First-principles data

We ran r²SCAN on GaCrO₄ (C2/m) and found that its formation energy is -1.92 eV per atom.
We ran r²SCAN on LiBaSrBiSe (P4/nmm) and found that its formation energy is -1.55 eV per atom.
We ran HSE06 on Sr₇Sn₂₃Sb₂O₃₂ (P1) (NM calculation) and found that its formation energy is -1.57 eV per atom.
When CaPbSiO₅ (C2/c) is calculated with r²SCAN, the formation energy is -2.38 eV per atom.